Computed values

a-InGaZnO$_{4}$ (low density, 5.24 g/cc), O atom (neighbours Zn at 1.82 Å (which has 3 O), Ga at 1.88 Å (4 O), Zn at 1.90 Å (4 O); 2.99 Å from the defect) at an O vacancy (charge 0; the missing O was bonded to 2 Ga and 1 Zn; nearest metals Ga at 1.6 Å, Ga at 1.7 Å, Zn at 2.6 Å, Ga at 3.3 Å and Zn at 3.5 Å), broadening of 1 eV, energy axis shifted so the ZnO peak matches experiment by LAK with a full core hole on r2SCAN geometries (remark: such values missed their lab check; a learned potential made the glass) -> onset energy of the oxygen K-edge NEXAFS spectrum at the 0.25 Mb level 531.23 eV, absorption-weighted mean photon energy ⟨E⟩ at the O K edge from 528 to 548 eV 538.70 eV, 1st peak energy in O K-XANES (of 3 peaks) 535.1 eV, O K-edge absorption peak energy (2nd of 3 peaks) 537.0 eV, photon energy at the 3rd of 3 O K-edge absorption maxima 543.6 eV
a-SiO$_{2}$ with OH coverage of 4.1 nm⁻², N atom (in a molecule with no bond to the surface; bonded to 2 C; accepting an H bond from O) of intact adsorbed imidazole, adsorbed at an areal density of 0.69/nm² by r2SCAN ΔSCF on r2SCAN+rVV10 geometries (remark: not checked against measurements; one small patch, and a learned potential made the glass; the surface is metastable, as it has a lower form) -> core-level N 1s binding-energy shift (relative to N bonded to 2 C in gaseous imidazole) 0.29 eV, initial-state part of the N 1s shift (relative to N bonded to 2 C in gaseous imidazole) 1.21 eV, final-state (screening) part of the N 1s shift (relative to N bonded to 2 C in gaseous imidazole) -0.92 eV